{"formula": "hydroxylated monoclinic HfO2(-111), with 2.3 terminal OH and 2.3 bridging OH per nm²", "case": "surface O atom (bonded to 2 H and Hf; donating an H bond to O; 0.4 Å above the adsorbate-free surface's top heavy atom) beside reacted acetic acid (split into C2H3O2 (on Hf) and H (on O)), coverage 0.76 per nm²", "xc": "r2SCAN ΔSCF on r2SCAN+rVV10 geometries", "remark": "its lab check passed, but had no case like this; other products may be lower", "BE(O 1s) relative to E_vac of the surface prior to adsorption (single-line experimental calibration) [eV]": 538.47, "oxygen 1s core-electron binding energy shift (ΔCEBE) from the same level in the substrate [eV]": 3.27, "initial-state term of ΔEB(O 1s) relative to the substrate line [eV]": 1.34, "final-state component of the O 1s CLS (referenced to the substrate line) [eV]": 1.93}
{"formula": "a-SiO2 with F coverage of 4.1 nm⁻²", "case": "surface O atom (bonded to Si, and to C of the adsorbate; 0.9 Å below the adsorbate-free surface's top heavy atom) beside reacted acetone (inserted into a surface Si-O bond), surface coverage 0.69 nm⁻²", "xc": "r2SCAN ΔSCF on r2SCAN+rVV10 geometries", "remark": "its lab check passed, but had no case like this; one small patch, and a learned potential made the glass; the surface is metastable, as it has a lower form; other products may be lower", "BE(O 1s) relative to E_vac of the surface prior to adsorption (single-line experimental calibration) [eV]": 538.35, "oxygen 1s core-electron binding energy shift (ΔCEBE) from the same level in the substrate [eV]": -0.45, "initial-state term of ΔEB(O 1s) relative to the substrate line [eV]": -0.43, "final-state component of the O 1s CLS (referenced to the substrate line) [eV]": -0.02}
{"formula": "OH-terminated amorphous InGaZnO4 (6.9 OH nm⁻²)", "case": "surface O atom (bonded to 2 H and In; donating an H bond to O; 0.2 Å above the adsorbate-free surface's top heavy atom) beside reacted H2S (split into SH (on Zn) and H (on O)), surface coverage 0.86 nm⁻²", "xc": "r2SCAN ΔSCF on r2SCAN+rVV10 geometries", "remark": "its lab check passed, but had no case like this; one small patch, and a learned potential made the glass; the surface is metastable, as it has a lower form; other products may be lower", "BE(O 1s) relative to E_vac of the surface prior to adsorption (single-line experimental calibration) [eV]": 538.36, "oxygen 1s core-electron binding energy shift (ΔCEBE) from the same level in the substrate [eV]": 3.81, "initial-state term of ΔEB(O 1s) relative to the substrate line [eV]": 1.94, "final-state component of the O 1s CLS (referenced to the substrate line) [eV]": 1.87}
{"formula": "amorphous Al2O3 with 7.2 F per nm²", "case": "surface O atom (bonded to 3 Al, and to Ga of the adsorbate; 2.0 Å below the adsorbate-free surface's top heavy atom) beside intact adsorbed GaMe3, coverage 0.90 per nm²", "xc": "r2SCAN ΔSCF on r2SCAN+rVV10 geometries", "remark": "its lab check passed, but had no case like this; one small patch, and a learned potential made the glass; the surface is metastable, as it has a lower form; at best metastable, as a reacted form is lower; a bond of the surface opens", "BE(O 1s) relative to E_vac of the surface prior to adsorption (single-line experimental calibration) [eV]": 538.62, "oxygen 1s core-electron binding energy shift (ΔCEBE) from the same level in the substrate [eV]": 0.90, "initial-state term of ΔEB(O 1s) relative to the substrate line [eV]": 0.98, "final-state component of the O 1s CLS (referenced to the substrate line) [eV]": -0.08}
{"formula": "O-precovered Ru(0001) (0.25 ML, hcp sites, 2×2)", "case": "O atom (bonded to C, and to Ru of the surface; one of 3 alike) of intact adsorbed tricarbonyl(1,3-cyclohexadiene)ruthenium, surface coverage 0.99 nm⁻²", "xc": "PBEsol ΔSCF on r2SCAN+rVV10 geometries", "remark": "its lab check passed, but had no case like this", "Fermi-referenced O 1s XPS binding energy calibrated to a single measured peak [eV]": 531.23}
{"formula": "hydroxylated (111)-oriented MgO slab with 13.1 bridged OH groups per nm²", "case": "O atom (in HMgO; bonded to H and Mg) of the adsorbed product of the step O-Mg(C5H5)* + H2O → O-Mg(OH)* + CpH (earlier: MgCp2 binds at O-H and loses Cp as CpH), surface coverage 1.09 nm⁻²", "xc": "PBEsol ΔSCF on r2SCAN+rVV10 geometries", "remark": "its lab check passed, but had no case like this; the product may have lower forms", "BE(O 1s) relative to E_vac of the surface prior to adsorption (single-line experimental calibration) [eV]": 533.64, "oxygen 1s core-electron binding energy shift (ΔCEBE) from the same level in the substrate [eV]": 1.28}
{"formula": "clean TiN(100) surface", "case": "O atom (bonded to H and C; donating an H bond to N) of intact adsorbed EtCOOH, surface coverage 0.86 nm⁻²", "xc": "RPBE ΔSCF on r2SCAN+rVV10 geometries", "remark": "its lab check passed, but had no case like this; at best metastable, as a reacted form is lower; the hole is probably overscreened in this small cell", "Fermi-referenced O 1s XPS binding energy calibrated to a single measured peak [eV]": 533.64}
{"formula": "bare hexagonal La2O3(0001)", "case": "surface O atom (bonded to 2 La, and to Hf of the adsorbate; 1.1 Å above the adsorbate-free surface's top heavy atom) beside the adsorbed product of the step Hf(NMe2)4 → Hf(NMe2)3* + NMe2*, coverage 0.83 per nm²", "xc": "HSE06 ΔSCF on r2SCAN+rVV10 geometries", "remark": "its lab check passed, but had no case like this; the product may have lower forms; a little less sure, as it converged slowly", "BE(O 1s) relative to E_vac of the surface prior to adsorption (single-line experimental calibration) [eV]": 533.28}